Calculated properties

With DFT (r2SCAN), we obtain for intermetallic YMg3Co (space group P21/m, No. 11) a C46 of 3.3 GPa.
Calculations on RbCsSiSeS2 (space group C2/m, No. 12) with r2SCAN+rVV10 yield a magnitude of e²qQ/h at the Rb site of 11.1 MHz, a highest-frequency Rb NQR line of 5.56 MHz, a V_zz at the Si nucleus of -3.35 ×10²¹ V/m², an asymmetry parameter η of the Si EFG tensor of 0.80, a V_zz at the Se nucleus of 29.8 ×10²¹ V/m² and an asymmetry parameter η of the Se EFG tensor of 0.19.
Calculations on BiTeSe (space group C2/m, No. 12) with r2SCAN+rVV10 shifted to the HSE06 gap yield a calculated absorption threshold measured from the band-gap energy of 0.24 eV, an energy at which direct absorption first reaches 10 per micrometre of 1.14 eV, an α at 589 nm (direct transitions only) of 20 per μm and an ideal solar conversion efficiency of a 0.5 micron thick PV cell without phonon-assisted absorption of 13.5 %.
With r2SCAN+rVV10 shifted to the HSE06 gap, we obtain for C2H6SeSCl2 (space group P21, No. 4) a n (λ = 589 nm, E at 28° to a) of 1.84, a b-axis refractive index at 589 nm of 2.02 and an index of refraction at 589 nm for light polarized 20° from the c-axis of 2.23.
With DFT (r2SCAN), we obtain for the 99Ru Mössbauer spectrum of Zr6RuN (space group P-1) a chemical isomer shift of Ru relative to ruthenium metal of 0.10 mm/s, a ruthenium nuclear quadrupole coupling e²Qq of 1.02 mm/s, a V_zz at the Ru nucleus of 13.1 ×10²¹ V/m² and an asymmetry parameter η of the Ru EFG tensor of 0.06.
With DFT (r2SCAN), we obtain for BaNiGe3 (barium nickel germanide) (space group I4mm, No. 107) a distance between the nearest nickel and germanium atoms of 2.44 angstrom and a distance between the nearest barium and germanium atoms of 3.30 angstrom.
Calculations on Sr2ZnSbAs (space group P21/m) with r2SCAN+rVV10 yield an average net Bader charge per Sr atom of 1.43 e, an average net Bader charge per Zn atom of 0.12 e, an average net Bader charge per Sb atom of -1.36 e and an average net Bader charge per As atom of -1.63 e.
With r2SCAN+rVV10, we obtain for Au3HfTe4 (space group P-43m) an imaginary part of the interband dielectric function at 0.5 eV of 14, an imaginary part of the interband dielectric function at 0.75 eV of 7.7, an imaginary part of the interband dielectric function at 1 eV of 3.4, an imaginary part of the interband dielectric function at 1.25 eV of 1.6, an imaginary part of the interband dielectric function at 1.5 eV of 0.77 and an imaginary part of the interband dielectric function at 2 eV of 2.4.